DFT results

Task: estimate the r2SCAN+rVV10 result for a Vac<sub>B</sub><sup>0</sup> center (site 2 of 2) in BN (P-6m2) (supercell size: 48 atoms).
Answer: total magnetization of the cell 3 μ_B and max. atomic spin moment m<sub>s</sub> 0.446 μ_B